Task: estimate the r2SCAN on HSE06 geometries result for the (Nᵢ + Hf_Al) complex in wurtzite aluminum nitride (charge +1, spin 1/2, about C1 symmetry, nucleus: N with 1 N at 1.34 Å, 2 Al at 1.86 to 1.93 Å and 1 Hf at 2.14 Å, part of the defect, 1.34 Å from the atom with the most spin) (remark: in a test radical the isotropic part was over 25% off the all-electron value).
Answer: isotropic ¹⁴N hfcc 15.7 MHz and ¹⁴N anisotropic hyperfine constant b (A∥ = a + 2b) 15.8 MHz